DFT results

| compound | symmetry | case | functional | theoretical energy gap [eV] | experiment |
|---|---|---|---|---|---|
| Pb$_4$GeSn$_3$ | Cmm2 | +3.6% uniaxial strain along [001], other dimensions held | HSE06 hybrid DFT | 0.00 | - |
| CaCu$_2$GeS$_4$ | I222 | - | HSE06 hybrid DFT | 2.53 | - |
| YCo$_3$B$_2$ | P6/mmm | at 15 GPa | LAK | 0.00 | YCo3B2 (P6/mmm) at ambient pressure: band gap = 0 eV (a metal, no gap) |
| Mn$_4$Pt$_4$BiSb$_3$ | P$\bar{4}$3m | - | AM05 | 0.00 | - |